First-principles data

r2SCAN with semicore states gives an O atom (bonded to 1 In, 1 Ga and 1 Zn at 1.84 to 2.13 Å) in amorphous indium gallium zinc oxide with an atomic ratio of In:Ga:Zn = 3:1:2 (defect-free, quenched sample 2) (remark: such values missed their lab check; a learned potential made the glass; the sign means little, as η is near 1) a quadrupole coupling C_Q of ¹⁷O of 5.10 MHz.
transition-state theory on optB88-vdW//r2SCAN+rVV10 gives pentakis(dimethylamido)tantalum adsorbed on amorphous Al2O3 with 7.2 OH per nm² (1.11 nm² cell, gas at 10 Pa) (remark: not checked against measurements; crowded by its periodic images; includes a rearrangement of the surface; one patch of a glass that a learned potential made; the slab has a lower form) a log10 of the equilibrium fractional coverage by the intact molecule, ignoring reactions (250 °C) of -2.2.
r2SCAN-D4//ωB97X-D3(BJ) predicts that the gas-phase dissociative electron attachment e⁻ + Rh(hfac)(C2H4) → Rh(C2H4) + hfac⁻ (hfac: hexafluoroacetylacetonato) (remark: not checked against measurements) has a thermochemical threshold energy at 0 K of -0.05 eV.
ωB97M-V/SMD//B3LYP-D4 gives the aqueous cleavage of the Si-O bond of Si(CH2NH2)(OH)2-OSiH3 (a cluster model of a low-k film or a silane's monolayer) by water (3 further explicit waters, in pure water, associative path) (remark: this method missed its lab check) a gas-phase electronic part of the Gibbs energy barrier at 25 °C of 8.5 kJ/mol, a continuum solvation part of the Gibbs energy barrier at 25 °C of 39.4 kJ/mol, a zero-point part of the Gibbs energy barrier at 25 °C of -2.3 kJ/mol, a thermal enthalpy part of the Gibbs energy barrier at 25 °C of -3.3 kJ/mol and an entropic (-TΔS) part of the Gibbs energy barrier at 25 °C of 8.9 kJ/mol.
r2SCAN+rVV10 predicts that Ni(CO)4 adsorbed on bare Cu(111) (coverage 1.14 per nm², intact) (remark: this method missed its lab check) has an adsorption energy (negative if bound) of -1.19 eV.
optB88-vdW//rev-vdW-DF2 predicts that the reaction Ni(CH2CHCH2)Cp(g) + SiH2I2(g) → NiSi(s) + 8/5 CpH(g) + 1/5 H2(g) + 2 HI(g) (remark: this method missed its lab check, putting depositions too far uphill) has an electronic reaction energy of 0.09 eV, a reaction free energy with each gas at 1 bar (200 °C) of -1.10 eV, a reaction free energy with each gas at 1 bar (300 °C) of -1.32 eV and a reaction free energy with each gas at 1 bar (400 °C) of -1.54 eV.
ωB97X-D3(BJ) gives a reaction intermediate of MoF<sub>6</sub> + BCl<sub>3</sub> → MoClF<sub>5</sub> + BCl<sub>2</sub>F (ligand exchange, gas phase) (singlet, with both the old and the new bonds) a B-F distance (bond that the reaction forms) of 1.45 Å and a B-F Mayer bond order (bond that the reaction forms) of 0.77.
harmonic transition-state theory on optB88-vdW//rev-vdW-DF2 gives Al(CH<sub>3</sub>)F* -> Al(CH<sub>3</sub>)* + F* on γ-TiAl(110) with Al termination (remark: the same calculation in rev-vdW-DF2 missed its lab check on barriers) a log10 of the forward rate constant in s⁻¹ (200 °C) of 8.6, a log10 of the forward rate constant in s⁻¹ (300 °C) of 9.4, a log10 of the forward rate constant in s⁻¹ (400 °C) of 9.9 and a log10 of the backward rate constant in s⁻¹ (300 °C, per site at unit coverages) of 11.7.
r2SCAN+rVV10 gives the reaction O-H* + Ru(EtCp)2 → O-Ru(EtCp)* + EtCpH (Ru(EtCp)2 = bis(ethylcyclopentadienyl)ruthenium) at a full inhibitor layer of acetic acid (bound by AcOH + OH* → C2H3O2* + H2O; 3.4 per nm²), less one molecule per cell, on amorphous WO3 with 4.1 OH per nm² (a model of tungsten's native oxide) (1.46 nm² cell) (remark: not checked against measurements; one patch of a glass that a learned potential made; the separated products may be too high) a reaction energy (from the separated reactants to the separated products) of 0.99 eV.
ωB97M-V/SMD//B3LYP-D4 predicts that the aqueous-phase B–O bond-breaking reaction between HF and [BF<sub>2</sub>(OH)-OH]⁻ (3 further explicit waters, etchant at 1 mol/L, dissociative path) (remark: this method missed its lab check; rough, as its top isn't a saddle) has a Gibbs energy barrier at 25 °C (largest rise from the reactants or any minimum reached first) of 62.0 kJ/mol, a log10 of the Eyring rate per bond in s⁻¹ (25 °C, 1 mol/L of etchant) of 1.9 and a log10 of the second-order Eyring rate constant per bond in L mol⁻¹ s⁻¹ (25 °C, dilute limit) of 1.9.
rev-vdW-DF2 predicts that the band of the symmetric Si-H stretch of SiH3 bonded to Ge (2 modes per cell) at the reacting site after the step Si2H6(g) → SiH3* + SiH3* (at the two atoms of one dimer (bare Ge and bare Ge)) on otherwise H-covered Si(001)-2×1 (2.4 nm² cell) (remark: the product may have lower forms) has a mean length of the stretching bonds of 1.496 Å.
rev-vdW-DF2 gives adsorbed SiClI on Si-terminated NiSi<sub>2</sub>(111) (remark: this method missed its lab check; some starts fell apart, so it may be short-lived) a formation energy (against HCl(g), SiH4(g), HI(g) and H2(g)) of -2.05 eV.